Computed values

DFT (r2SCAN) run on SrAg₆Ge₂ [P4/mmm] finished: V/N = 20 A^3/atom
DFT (r2SCAN) run on Ni₄Pd₁₅Au [P4/mmm] finished: V/N = 14 A^3/atom